According to HSE06, Pb5SnSe6 (P2/m) (+1.6% biaxial strain in the (010) plane) has a computed direct gap Eg,dir of 0.539 eV. At the GW (G0W0 from PBE) level, tetragonal TiSi2C3 (#119) shows a computed direct gap Eg,dir of 1.334 eV.